DFT results

WC gives ZrSSe (space group P3m1) a calculated min. direct gap of 1.163 eV.
HSE06@PBE predicts that Sn3SrBa2O9 (space group P4/mmm) has a calculated energy gap of 2.78 eV.